First-principles data

Calculations on BaZrN2 [I-42d] with DFT (LDA) yield a reciprocal of the direction-averaged inverse hole effective mass of 0.901 m₀. Calculations on KGaGeS4 [I-4] with hybrid DFT (HSE06) (remark: doubtful) yield a reciprocal of the direction-averaged inverse hole effective mass of 1.188 m₀.